First-principles data

[r2SCAN+rVV10] bare MgO(100), reaction Mg* + BBr3(g) → [1 B in Mg's place, with 1 Br adsorbed]* + MgBr2(g) at a top Mg atom (originally bonded to 5 O), 1.41 nm² cell (remark: not checked against measurements): reaction energy of the conversion = 0.15 eV
[rev-vdW-DF2//r2SCAN+rVV10] clean In2O3(111) surface of the bixbyite phase, reaction In* + SnCl4(g) → [1 Sn in In's place, with 1 Cl adsorbed]* + InCl3(g) at a top In atom (originally bonded to 5 O), 1.78 nm² cell (remark: not checked against measurements): reaction energy of the conversion = -0.93 eV
[ωB97M-V//r2SCAN+rVV10] bare rutile TiO2(110), reaction Ti* + SiF4(g) → [1 Si in Ti's place]* + TiF4(g) at a top Ti atom (originally bonded to 5 O), 1.15 nm² cell (remark: not checked against measurements; sensitive to the slab's thickness): reaction energy of the conversion = 1.12 eV
[RPBE//r2SCAN+rVV10] bare a-HfO2, reaction Hf* + WF6(g) → [1 W in Hf's place, with 2 F adsorbed]* + HfF4(g) at a top Hf atom (originally bonded to 5 O), 1.19 nm² cell (remark: not checked against measurements; one patch of a glass that a learned potential made): reaction energy of the conversion = -2.69 eV
[r2SCAN+rVV10] bare wz-ZnO(10-10), reaction Zn* + SiCl4(g) → [1 Si in Zn's place, with 2 Cl adsorbed]* + ZnCl2(g) at a top Zn atom (originally bonded to 3 O), 1.34 nm² cell (remark: not checked against measurements): reaction energy of the conversion = -2.96 eV
[r2SCAN+rVV10] bare α-Al2O3(0001), reaction Al* + MoF6(g) → [1 Mo in Al's place, with 3 F adsorbed]* + AlF3(g) at a top Al atom (originally bonded to 3 O), 1.37 nm² cell (remark: not checked against measurements): reaction energy of the conversion = -4.12 eV
[ωB97M-V//r2SCAN+rVV10] bare beta-Ga2O3(010), reaction Ga* + WF6(g) → [1 W in Ga's place, with 3 F adsorbed]* + GaF3(g) at a top Ga atom (originally bonded to 3 O), 1.37 nm² cell (remark: not checked against measurements; the surface is metastable, as it has a lower form): reaction energy of the conversion = -3.46 eV
[r2SCAN+rVV10] clean Cu2O(111), reaction Cu* + SiF4(g) → [1 Si in Cu's place, with 3 F adsorbed]* + CuF(g) at a top Cu atom (originally bonded to 1 O), 1.24 nm² cell (remark: not checked against measurements; a state may be metastable; another spin state is close in energy; its electronic state is in doubt; the new atom lies far from the old one's site): reaction energy of the conversion = 2.83 eV
[rev-vdW-DF2//r2SCAN+rVV10] bare rutile SnO2(110), reaction Sn* + SiF4(g) → [1 Si in Sn's place]* + SnF4(g) at a top Sn atom (originally bonded to 5 O), 1.29 nm² cell (remark: not checked against measurements; sensitive to the slab's thickness): reaction energy of the conversion = 2.59 eV
[rev-vdW-DF2//r2SCAN+rVV10] bare m-ZrO2(-111) surface, reaction Zr* + WCl6(g) → [1 W in Zr's place, with 2 Cl adsorbed]* + ZrCl4(g) at a top Zr atom (originally bonded to 6 O), 1.33 nm² cell (remark: not checked against measurements): reaction energy of the conversion = -1.89 eV
[HSE06-D3(BJ)//r2SCAN+rVV10] clean Y2O3(111) surface of the bixbyite phase, reaction Y* + WF6(g) → [1 W in Y's place, with 3 F adsorbed]* + YF3(g) at a top Y atom (originally bonded to 5 O), 1.94 nm² cell (remark: not checked against measurements): reaction energy of the conversion = -4.90 eV